{"compound": "ordered CsLaTe0.5Se1.5", "space_group": "P3m1", "method": "r2SCAN", "V/N [Å³ per atom]": 38.1}
{"compound": "UNi4Al", "space_group": "F-43m", "method": "MACE-MPA-0 (machine-learned potential)", "V/N [Å³ per atom]": 13.7}
{"compound": "ordered Ta0.25Nb0.75CoP", "space_group": "Pm", "system": "under 6 GPa", "method": "PBEsol", "V/N [Å³ per atom]": 12.1}
{"compound": "KPF6", "space_group": "R-3", "system": "+5.4% shear deformation between [0001] and [11-20]", "method": "HISS", "calculated band gap Eg [eV]": 11.42}
{"compound": "VNi2Te6", "space_group": "C2/m", "system": "under 3 GPa", "method": "r2SCAN+D3(BJ)", "calculated band gap Eg [eV]": 0.00}
{"compound": "AgC6F5", "space_group": "Cmcm", "system": "+2.25% shear deformation between [001] and [100]", "method": "HSE06+D3", "avg. NN distance rNN [Å]": 1.415, "shortest center-to-vertex distance in the F coordination polyhedron [Å]": 1.330, "longest F bond length in the first coordination shell [Å]": 1.345}
{"compound": "Sc3Ag3Te2Se4", "space_group": "C2/m", "system": "+1.12% shear deformation between [001] and [010]", "method": "HSEsol", "calculated band gap Eg [eV]": 1.21}
{"compound": "Sc2Au2Zn3", "space_group": "C2/m", "system": "(100) plane strained biaxially by +2.4%", "method": "PET-OMAD-S (machine-learned potential)", "strain energy Es [meV atom⁻¹]": 8.332, "average in-plane normal stress (+ tensile, − compressive) [GPa]": 3.133}